Calculated properties

Crystal & Space group & Case & Theory & Remark & Result \\
\hline
monoclinic Sr2AgAuO4 & #12 & Na_Sr, substitution level 1/6 & HSE06 & doubtful: it includes the strain energy of another functional's geometry & ΔE_sub 4.47 eV \\
tetragonal Lu4HfN4 & #87 & - & r²SCAN & - & density of states N(E) averaged over approximately EF ± 0.4 eV 0.341 states/eV per atom \\
trigonal Nb2MoCN2 & #156 & V_C^{0}, cell size N_atoms = 24 & r²SCAN & - & density of states N(E) averaged over approximately EF ± 0.4 eV 0.358 states/eV per atom \\
AgCd2AlSe4 & I-42m & - & PBEsol & - & calculated largest gap near EF 0.716 eV; calculated gap between the highest occupied and lowest unoccupied levels 0.716 eV \\
monoclinic ScInZnSe3 & #11 & - & r²SCAN & - & electron effective mass 0.74 m0 \\
B8 aluminum monophosphide & - & - & HSEsol & - & density of states N(E) averaged over approximately EF ± 0.4 eV 0.117 states/eV per atom \\
monoclinic GeSi4C2 & #8 & - & GFN1-xTB (tight binding) & - & density of states N(E) averaged over approximately EF ± 0.4 eV 0.185 states/eV per atom \\
tetragonal Co3Pt & #139 & (100) slab, 9.0 Å thick & HSEsol & doubtful: the cells may be in different spin or electronic states, so their differences needn't come from the stated change & density of states N(E) averaged over approximately EF ± 0.2 eV 0.256 states/eV per atom; spin polarization near the Fermi level -13.57 %; largest local magnetic moment (spin contribution) 2.299 μB \\
Y2AuZn5 & P21/m & neutral Y-on-Au antisite, 32-atom cell & r²SCAN & - & average outward movement of the atoms coordinating the defect site 0.119 Å; maximum change in position of a host atom 0.537 Å \\
Nb4SbSe8 & F-43m & - & PET-MAD-S 1.6 (machine-learned potential) & - & ΔHf -0.82 eV atom⁻¹ \\
monoclinic Ga2AlP2Sb & #8 & (010) slab, 8.0 Å thick & PBEsol+D3(BJ) & - & calculated Eg 1.02 eV \\
MgNiIn5 & P4/mmm & neutral Ni vacancy, 28-atom cell & r²SCAN & - & density of states N(E) averaged over approximately EF ± 0.4 eV 0.407 states/eV per atom \\
monoclinic Hf4NbC2N3 & #12 & - & r²SCAN & - & density of states N(E) averaged over approximately EF ± 0.4 eV 0.274 states/eV per atom \\
orthorhombic SiO2 (silicon(IV) oxide) & #72 & Bi_Si (site 1 of 2), substitution level 1/12 & r2SCAN+D3(BJ)-ATM & - & net magnetic moment of the simulation cell (spin only) 1 μB; largest local magnetic moment (spin contribution) 0.257 μB \\
monoclinic La2FeCoCGe2 & #8 & (010) slab, 8.0 Å thick & PBEsol & - & calculated Eg 0.00 eV \\
tetragonal W5As4 & #87 & (110) slab, 20.3 Å thick & optPBE-vdW & doubtful: it includes the strain energy of another functional's geometry & surface energy γ 1.07 J/m^2 \\